a-InGaZnO4 model prepared by cooling at 270 K/ps, In atom (bonded to 5 O; 3.25 Å from the defect) at interstitial H (charge +1; as a hydroxyl; nearest metals Ga at 2.3 Å, Ga at 2.7 Å, Zn at 2.7 Å, In at 2.8 Å and Zn at 3.0 Å) | r2SCAN meta-GGA (remark: not checked against measurements; a learned potential made the glass; without the cell's charged background, about 0.2 eV higher per unit of positive charge; with the core hole its sign may differ) | initial-state In 1s binding-energy shift (relative to its element's mean in the defect-free film) 0.44 eV | initial-state In 1s binding-energy shift (relative to the same atom without the defect) 0.14 eV